{"compound": "rock-salt MgO with 4 Sc for Mg and 2 Mg vacancies per 16 formula units", "system": "lowest-energy configuration found, zero stress, space group C2/m, pseudocubic axes with a ≤ b ≤ c", "method": "PBEsol on r²SCAN+rVV10 geometries", "remark": "not checked against measurements", "mean Born effective charge of Sc along a [e]": 3.47, "mean Born effective charge of Sc along b [e]": 3.47, "mean Born effective charge of Sc along c [e]": 3.53, "mean Born effective charge of Mg along a [e]": 2.06, "mean Born effective charge of Mg along b [e]": 2.06, "mean Born effective charge of Mg along c [e]": 2.05}